When a (001)-oriented surface of GaTaO$_{4}$ in C2/m, #12 (O-terminated, with O and GaO beneath) is calculated with r2SCAN, the energy of filled surface states above the top of the valence band is 0.10 eV and the isotropic part of the surface stress tensor (positive for tension) is 3.7 N/m.
When a (110)-oriented surface of double perovskite NaBa$_{2}$ReO$_{6}$ (terminated by 2 O, with NaBa$_{2}$ReO$_{2}$ beneath) is calculated with r2SCAN, the energy of filled surface states above the top of the valence band is 0.33 eV and the isotropic part of the surface stress tensor (positive for tension) is 0.1 N/m.
We ran r2SCAN+rVV10 on a (120)-oriented surface of C$_{14}$H$_{16}$N$_{2}$O$_{8}$Zn in P$\bar{1}$, #2 (HO-terminated, with H beneath) and found that its energy of filled surface states above the top of the valence band is 0.11 eV and its isotropic part of the surface stress tensor (positive for tension) is 0.1 N/m.
We ran r2SCAN on a (110)-oriented surface of CaO$_{2}$ in Pna2$_{1}$, #33 (O-terminated, with O and CaO beneath) and found that its energy of filled surface states above the top of the valence band is 0.47 eV, its depth of empty surface states below the conduction band minimum is 0.22 eV and its isotropic part of the surface stress tensor (positive for tension) is 0.4 N/m.
When a (01$\bar{1}$)-oriented surface of BaCa$_{2}$Ge$_{3}$O$_{9}$ in P$\bar{1}$, #2 (terminated by 2 O, with CaO beneath) is calculated with r2SCAN, the energy of filled surface states above the top of the valence band is 0.15 eV and the isotropic part of the surface stress tensor (positive for tension) is 0.4 N/m.
We ran r2SCAN on a (01$\bar{1}$)-oriented surface of triclinic Mg$_{2}$V$_{2}$O$_{7}$ (O-terminated, with O beneath) and found that its energy of filled surface states above the top of the valence band is 1.03 eV and its isotropic part of the surface stress tensor (positive for tension) is 0.8 N/m.
When a (110)-oriented surface of double perovskite Cs$_{2}$KTbCl$_{6}$ (terminated by 2 Cl, with Cs$_{2}$KTbCl$_{2}$ beneath) is calculated with r2SCAN+rVV10 (remark: 4f levels left out), the energy of filled surface states above the top of the valence band is 0.35 eV, the depth of empty surface states below the conduction band minimum is 0.11 eV and the isotropic part of the surface stress tensor (positive for tension) is 0.0 N/m.
When a (11$\bar{1}$)-oriented surface of C$_{10}$H$_{8}$CoN$_{2}$S$_{2}$ in C2/c, #15 (terminated by H (out of CoH), with C, N, H (out of CH), C, a half layer of C, H, C (out of CH), C, C$_{4}$H$_{4}$S$_{2}$, CN, H, Co (out of CoH) and CoH beneath) is calculated with r2SCAN+rVV10, the energy of filled surface states above the top of the valence band is 0.33 eV, the depth of empty surface states below the conduction band minimum is 0.59 eV and the isotropic part of the surface stress tensor (positive for tension) is 0.1 N/m.
We ran r2SCAN+U on a (210)-oriented surface of YCrWO$_{6}$ in Pna2$_{1}$, #33 (terminated by O (out of 7 O), with 3 O, O, YW, Cr, CrW, 6 O (out of 7 O) and O beneath) and found that its energy of filled surface states above the top of the valence band is 0.45 eV, its depth of empty surface states below the conduction band minimum is 0.22 eV and its isotropic part of the surface stress tensor (positive for tension) is 1.1 N/m.
We ran r2SCAN on the (001) surface of Al2CS in I-42d (ending in half a plane of Al over CS) and found that its energy of filled surface states above the top of the valence band is 1.10 eV, its depth of empty surface states below the conduction band minimum is 0.68 eV and its isotropic part of the surface stress tensor (positive for tension) is -0.5 N/m.
We ran r2SCAN on a (010)-oriented surface of BaAl$_{4}$O$_{7}$ in Pmn2$_{1}$, #31 (terminated by 2 O, with BaAl$_{2}$ beneath) and found that its energy of filled surface states above the top of the valence band is 1.74 eV and its isotropic part of the surface stress tensor (positive for tension) is -0.2 N/m.
We ran r2SCAN on a (10$\bar{1}$1)-oriented surface of Al$_{2}$(HPO$_{3}$)$_{3}$ in P6$_{3}$/m, #176 (H-terminated, with O and AlPO beneath) and found that its energy of filled surface states above the top of the valence band is 0.32 eV and its isotropic part of the surface stress tensor (positive for tension) is 0.6 N/m.
We ran r2SCAN on a (11$\bar{2}$0)-oriented surface of hexagonal Ga$_{2}$S$_{3}$ (Ga$_{5}$S$_{9}$-terminated, with Ga beneath) and found that its energy of filled surface states above the top of the valence band is 1.05 eV and its isotropic part of the surface stress tensor (positive for tension) is 0.0 N/m.
We ran r2SCAN on a (011)-oriented surface of BaRuO$_{4}$ in P2$_{1}$/c, #14 (O-terminated, with O and BaRu beneath) and found that its energy of filled surface states above the top of the valence band is 0.19 eV and its isotropic part of the surface stress tensor (positive for tension) is 0.7 N/m.
We ran r2SCAN on a (01$\bar{1}$2)-oriented surface of corundum-type In$_{2}$O$_{3}$ in R$\bar{3}$c, #167 (O-terminated, with In beneath) and found that its energy of filled surface states above the top of the valence band is 0.34 eV and its isotropic part of the surface stress tensor (positive for tension) is 0.8 N/m.
We ran r2SCAN on the (10-14) surface of RhBO3 in R-3c (ending in O over RhBO) and found that its energy of filled surface states above the top of the valence band is 0.28 eV, its depth of empty surface states below the conduction band minimum is 0.41 eV and its isotropic part of the surface stress tensor (positive for tension) is 1.2 N/m.
When a (010)-oriented surface of Sr$_{2}$ScGaTe$_{5}$ in Cmc2$_{1}$, #36 (terminated by a half layer of Te, with Te beneath) is calculated with r2SCAN+rVV10, the energy of filled surface states above the top of the valence band is 0.67 eV and the isotropic part of the surface stress tensor (positive for tension) is 0.1 N/m.
When the (10-10) surface of AlPO4 in P6222 (ending in half a plane of AlP over 2 O) is calculated with r2SCAN, the energy of filled surface states above the top of the valence band is 1.93 eV, the depth of empty surface states below the conduction band minimum is 2.37 eV and the isotropic part of the surface stress tensor (positive for tension) is 2.2 N/m.
We ran r2SCAN on a (001)-oriented surface of Ba$_{3}$B$_{6}$O$_{11}$F$_{2}$ in P2$_{1}$, #4 (BaO-terminated, with BO beneath) and found that its energy of filled surface states above the top of the valence band is 0.40 eV and its isotropic part of the surface stress tensor (positive for tension) is 0.0 N/m.
When a (010)-oriented surface of perovskite TbRhO$_{3}$ (terminated by a half layer of Rh, with O beneath) is calculated with r2SCAN (remark: 4f levels left out), the energy of filled surface states above the top of the valence band is 0.11 eV, the depth of empty surface states below the conduction band minimum is 0.32 eV and the isotropic part of the surface stress tensor (positive for tension) is 0.5 N/m.
When a (111)-oriented surface of Sr$_{2}$FeNbO$_{6}$ in Fm$\bar{3}$m, #225 (terminated by a half layer of Fe, with SrO$_{3}$ beneath) is calculated with r2SCAN+U, the energy of filled surface states above the top of the valence band is 0.41 eV, the depth of empty surface states below the conduction band minimum is 0.84 eV and the isotropic part of the surface stress tensor (positive for tension) is -1.0 N/m.
We ran r2SCAN on the (112) surface of NaAgF4 in I4/mcm (ending in F over 2 F) and found that its energy of filled surface states above the top of the valence band is 0.28 eV and its isotropic part of the surface stress tensor (positive for tension) is 0.0 N/m.
When a (112)-oriented surface of BiOS in I4/mmm, #139 (Bi-terminated, with S beneath) is calculated with r2SCAN+rVV10, the energy of filled surface states above the top of the valence band is 0.10 eV and the isotropic part of the surface stress tensor (positive for tension) is -0.8 N/m.
When a (010)-oriented surface of SrGa$_{2}$O$_{4}$ in P2$_{1}$/c, #14 (O-terminated, with 2 O beneath) is calculated with r2SCAN, the energy of filled surface states above the top of the valence band is 1.12 eV and the isotropic part of the surface stress tensor (positive for tension) is -0.7 N/m.
When the (10-11) surface of BaAl2O4 in P6322 (ending in half a plane of O over O and Al) is calculated with r2SCAN, the energy of filled surface states above the top of the valence band is 2.24 eV, the depth of empty surface states below the conduction band minimum is 0.64 eV and the isotropic part of the surface stress tensor (positive for tension) is 0.3 N/m.
When Ag2MgSiTe4(101) surface in I-42m, No. 121 (terminated by a half-occupied layer of Mg, with Te beneath) is calculated with r2SCAN+rVV10, the energy of filled surface states above the top of the valence band is 0.22 eV and the isotropic part of the surface stress tensor (positive for tension) is 0.0 N/m.
We ran r2SCAN on a (100)-oriented surface of KClO$_{3}$ in Pnma, #62 (O-terminated, with Cl beneath) and found that its energy of filled surface states above the top of the valence band is 0.12 eV and its isotropic part of the surface stress tensor (positive for tension) is 0.2 N/m.
When a (010)-oriented surface of Zn$_{3}$(AsO$_{4}$)$_{2}$ in P2$_{1}$/c, #14 (terminated by a half layer of Zn, with O beneath) is calculated with r2SCAN, the energy of filled surface states above the top of the valence band is 0.19 eV and the isotropic part of the surface stress tensor (positive for tension) is 0.0 N/m.
When the (010) surface of Lu2Si2O7 in P21/c (ending in O over O and Lu) is calculated with r2SCAN, the energy of filled surface states above the top of the valence band is 0.61 eV, the depth of empty surface states below the conduction band minimum is 0.21 eV and the isotropic part of the surface stress tensor (positive for tension) is 1.6 N/m.
We ran r2SCAN on the (210) surface of RbBF4 in Pnma (ending in F over F and RbBF2) and found that its energy of filled surface states above the top of the valence band is 0.29 eV and its isotropic part of the surface stress tensor (positive for tension) is 0.2 N/m.
We ran r2SCAN on a (001)-oriented surface of Sr$_{2}$MgTeO$_{6}$ in C2/m, #12 (terminated by a half layer of Mg, with O beneath) and found that its energy of filled surface states above the top of the valence band is 0.14 eV, its depth of empty surface states below the conduction band minimum is 0.40 eV and its isotropic part of the surface stress tensor (positive for tension) is -1.2 N/m.
When a (110)-oriented surface of CsTh$_{2}$(PO$_{4}$)$_{3}$ in C2/c, #15 (terminated by O (out of PO), with 2 O, Cs, P (out of PO) and O beneath) is calculated with r2SCAN, the energy of filled surface states above the top of the valence band is 0.99 eV, the depth of empty surface states below the conduction band minimum is 0.24 eV and the isotropic part of the surface stress tensor (positive for tension) is 0.8 N/m.